Calculations on a neutral P vacancy (site 2 of 3) in In3P2As (space group C2) (36-atom cell) with r2SCAN yield a mean outward NN displacement Δr around the defect of -0.280 Å and a largest displacement of a host atom of 0.461 Å. Calculations on a neutral V_Ni center (next to 1 Co, 3 Mn and 8 Ni) in MnCoNi6 (space group C2/m, no. 12) (32 atoms/cell) with r2SCAN yield a mean outward NN displacement Δr around the defect of -0.018 Å and a largest displacement of a host atom of 0.124 Å. Calculations on a neutral V_Al center (site 1 of 3) in Ti4AgAl5 (space group P4/mmm, no. 123) (40 atoms/cell) with r2SCAN yield a mean outward NN displacement Δr around the defect of -0.009 Å and a largest displacement of a host atom of 0.067 Å. Calculations on a neutral Al_As center (site 2 of 3) in InAl5N3As3 (space group Cm, no. 8) (36 atoms/cell) with r2SCAN yield a mean outward NN displacement Δr around the defect of 0.014 Å and a largest displacement of a host atom of 0.408 Å. Calculations on a neutral V_Te center (next to 2 Hf and 1 Zr) in ordered Hf0.5Zr0.5Se1.5Te0.5 (space group Pm, no. 6) (24 atoms/cell) with r²SCAN+D3(BJ) yield a mean outward NN displacement Δr around the defect of 0.032 Å and a largest displacement of a host atom of 0.070 Å. Calculations on a neutral Pd-on-Ge antisite (site 1 of 3) in La2Pd3TiGe4 (space group P-4m2) (30-atom cell) with r2SCAN yield a mean outward NN displacement Δr around the defect of 0.149 Å and a largest displacement of a host atom of 0.159 Å. With r2SCAN, we obtain for a neutral V_Ag center in Ag3Te (space group Pm-3m, no. 221) (32 atoms/cell) a mean outward NN displacement Δr around the defect of 0.014 Å and a largest displacement of a host atom of 0.129 Å. With r²SCAN+D3(BJ), we obtain for a neutral Se_Te center in Pt3S2Se2Te2 (space group C2/m, no. 12) (27 atoms/cell) a mean outward NN displacement Δr around the defect of 0.001 Å and a largest displacement of a host atom of 0.072 Å.